Computed values

With r2SCAN, we obtain for La2Pt2SiGe3 (Amm2) (-3% uniaxial deformation along [001]) a maximum distance from Pt to its first-shell neighbors of 2.536 Å and an avg. transverse strain εT of 1.089 %.

With PBEsol, we obtain for Fe2CoPt2Ni3 (Pmmm) a maximum distance from Pt to its first-shell neighbors of 2.584 Å.

Calculations on Fe3Pt2PdNi6 (Pmm2) (at 10 GPa) with PBEsol yield a maximum distance from Pt to its first-shell neighbors of 2.635 Å and a volumetric strain of -3.954 %.

Calculations on Co3Pt2PdNi2 (Pmmm) (+1.2% uniaxial strain along [001]) with r2SCAN yield a maximum distance from Pt to its first-shell neighbors of 2.710 Å and an avg. transverse strain εT of -0.418 %.

With r2SCAN, we obtain for PtPdSi (Amm2) a maximum distance from Pt to its first-shell neighbors of 2.921 Å.

With PBEsol, we obtain for Pt3TeSe3S2 (Cm) (-1.5% equibiaxial strain in (010)) a maximum distance from Pt to its first-shell neighbors of 2.625 Å and an out-of-plane strain normal to (010) of 0.770 %.

Calculations on monoclinic Pt3Si (-0.75% equibiaxial strain in (001)) with r2SCAN yield a maximum distance from Pt to its first-shell neighbors of 3.153 Å and an out-of-plane strain normal to (001) of 1.004 %.

With r²SCAN+D3(BJ), we obtain for C2I4O2Pt2 (C2/c) (-1.5% equibiaxial strain in (001)) a maximum distance from Pt to its first-shell neighbors of 1.845 Å.

With PBEsol, we obtain for CoPt7Ge4 (Pm) (+3% biaxial strain in the (001) plane) a maximum distance from Pt to its first-shell neighbors of 3.349 Å and an out-of-plane strain normal to (001) of -3.636 %.

Calculations on Co2Pt2NiAl5 (Amm2) (-1.2% uniaxial deformation along [010]) with PBEsol yield a maximum distance from Pt to its first-shell neighbors of 3.000 Å and an avg. transverse strain εT of 0.459 %.

With r2SCAN, we obtain for ordered Mo0.5W0.5Pt2 (C2/m) (-0.8% equibiaxial strain in (100)) a maximum distance from Pt to its first-shell neighbors of 2.815 Å and an out-of-plane strain normal to (100) of 0.540 %.

With r2SCAN, we obtain for Mo3RuIrPt (Amm2) (+2.4% uniaxial deformation along [001]) a maximum distance from Pt to its first-shell neighbors of 2.898 Å and an avg. transverse strain εT of -0.700 %.

With r2SCAN, we obtain for B19 TiPt a maximum distance from Pt to its first-shell neighbors of 2.940 Å.